WSiC2 (P3m1) (with -0.5% equibiaxial strain parallel to (0001) in the ordered crystal's frame) was studied in PBE, where its electronic density of states near the Fermi level (within about 0.4 eV) equals 0.336 states/eV per atom.